At the AM05 level, In3La3RhSi2 (P31m) shows a N(E) within ~0.4 eV of E_F of 0.472 states/eV per atom.

At the DFT-LDA level, AgAuBa2Te6Y2 (Amm2) (remark: doubtful: it includes the strain energy of another functional's geometry) shows a heat of formation of -1.2 eV/atom.